Simulation summary

Ba2Mg2BiSbH2 (space group P4mm) (1 + 1 superlattice) was studied in HSE06, where its volume equals 26.1 Å³/atom.
Within HSE06, Sc4RuCo (space group I422) is found to have a volume of 19.2 Å³/atom.
CuGaHf (space group #194) was studied in MACE-MPA-0 (machine-learned potential), where its volume equals 16.2 Å³/atom.
Within r2SCAN, Zr8Co2IrPt (space group P4212) (2 + 2 superlattice) is found to have a volume of 19.4 Å³/atom.
Within r2SCAN, ordered Ir2Si0.5Ge0.5 (space group #14) (SL with (m, n) = (2, 2)) is found to have a volume of 13.9 Å³/atom.
Within HSE06, Ti4GaCuZn6 (space group P2/c) (2 + 2 superlattice) is found to have a volume of 15.0 Å³/atom.
ordered IrSn0.5Ge0.5 (space group #51) (SL with (m, n) = (1, 1)) was studied in PET-MAD-S 1.6 (machine-learned potential), where its volume equals 17.9 Å³/atom.
Within r2SCAN, CuPZr4 (space group #124) is found to have a volume of 18.9 Å³/atom.
CdSe6Zn5 (space group #146) was studied in r2SCAN, where its volume equals 23.7 Å³/atom.
Ge2W (space group #139) was studied in PET-OMat-S (machine-learned potential), where its volume equals 15.4 Å³/atom.
AuGeHfSi (space group #129) was studied in r2SCAN, where its volume equals 17.3 Å³/atom.
PbSe2 (space group #58) was studied in r2SCAN, where its volume equals 32.0 Å³/atom.